DFT results

compound & space group & case & method & result \\
\hline
MgO2 & Pa-3, no. 205 & point defect Pd(Mg), sublattice concentration 1/16 & r2SCAN meta-GGA & a-axis length 4.856 angstrom; mean distance between the dopant and its 6 nearest neighbours 2.194 angstrom; relative change in volume per atom 1.345 % \\
CaLaTi2O6 & R32, no. 155 & - & DFT (PBEsol) & a-axis length 5.491 angstrom; lattice constant c 13.29 angstrom \\